First-principles data

* RbZnP in #187: PBEsol bulk modulus 39 GPa
* RbAgPbF6 in P312: PBEsol bulk modulus 21 GPa